r2SCAN meta-GGA predicts that YZrAl₂ [Pmmm] has a logarithmic volume derivative of the magnetic moment of 3.42 and a hydrostatic bulk modulus of 79.3 GPa.